With DFT (PBE), we obtain for Sm3Ni7As2P2 (No. 12) a formation energy of -0.8 eV per atom.
With DFT (PBEsol), we obtain for PtMn (No. 166) (remark: not the ground state; doubtful) a formation energy of -0.1 eV per atom.
Calculations on Pb3NAs (Pnma) with PET-OMat-S (machine-learned potential) (remark: doubtful: it relaxed to a cell whose proportions differ from the given one's by over 8%) yield a formation energy of 0.4 eV per atom.
Calculations on Sn2Cd3Se4Te (No. 107) with DFT-LDA yield a formation energy of -0.4 eV per atom.